| Formula | Case | Functional | Remark | Et − Ev (+4/+2), 4H-SiC [eV] | Et − Ev (+3/+2), 4H-SiC [eV] |
|---|---|---|---|---|---|
| regular C-C bond with added 2 H near the interface of SiO2 on the polar faces of 4H-SiC (model 4) | depth 1.1 Å in the 4H-SiC, SiO2 on Si-face (0001), interface 1 | HSE06 | one site in one model; one charge is only metastable; the passivant doesn't stay bonded at the defect; the defect moves or rebonds away from this site; this method missed its lab check | -0.87 | -2.06 |